Computed values

At the r²SCAN level, Rb$_2$SnO$_2$ [P2$_1$2$_1$2$_1$] shows a K$_0$ of 20 GPa.
At the r²SCAN level, MgMnAl$_2$ [P4/nmm] shows a K$_0$ of 80 GPa.
According to r²SCAN, TaIr$_2$ [Cmmm] has a K$_0$ of 324 GPa.
According to r2SCAN+rVV10, Sn$_4$Se$_3$S [Pm] has a K$_0$ of 31 GPa.